| crystal | case | functional | remark | isotropic ¹¹⁵In hyperfine coupling a [MHz] | axial ¹¹⁵In hyperfine coupling b (A∥ = a + 2b) [MHz] |
|---|---|---|---|---|---|
| cubic In2O3 | Sn_In–V_In, charge -1, spin 1/2, on the In site with 6 O at a mean 2.18 Å and the In site with 6 O at a mean 2.19 Å, about C1 symmetry, nucleus: In with 6 O at 2.16 to 2.20 Å, 2.2 Å from the atom with the most spin | PBEsol on HSE06 geometries | this charge is never the stable one; the isotropic part lacks core polarization | -147 | -0.77 |